{"compound": "reaction chd* → cyclo[CH2CHCHCHCHCH]* + H* on Rh(111) precovered with 2.5 Me-amd per nm²", "system": "1.57 nm² cell, Me-amd: N,N'-dimethylacetamidinate, chd: 1,3-cyclohexadiene", "method": "harmonic transition-state theory on rev-vdW-DF2", "remark": "this method missed its lab check on clean surfaces' barriers; any barrier to entering the layer is left out; may be too fast, as any rise to the separated fragments isn't counted", "common logarithm of the reaction probability per surface collision from the gas phase at 300 °C, layer blocking not included": 0.0}
{"compound": "surface reaction MoO2Cl2_ads → MoO2Cl_ads + Cl_ads on Mo(110) with 7.1 × 10¹⁴ cm⁻² of preadsorbed CO", "system": "simulation cell of 1.12 nm² in the surface plane", "method": "harmonic transition-state theory on optB88-vdW//rev-vdW-DF2", "remark": "the same calculation in rev-vdW-DF2 missed its lab check on clean surfaces' barriers; may be too fast, as any rise to the separated fragments isn't counted", "common logarithm of the reaction probability per surface collision from the gas phase at 300 °C, layer blocking not included": 0.0}
{"compound": "dissociation of adsorbed RuOF4 into adsorbed RuF4 and O on O-precovered Ru(0001) (9.8 O atoms per nm²)", "system": "simulation cell of 1.02 nm² in the surface plane", "method": "harmonic transition-state theory on rev-vdW-DF2", "remark": "this method missed its lab check on clean surfaces' barriers; may be too fast, as any rise to the separated fragments isn't counted", "common logarithm of the reaction probability per surface collision from the gas phase at 300 °C, layer blocking not included": 0.0}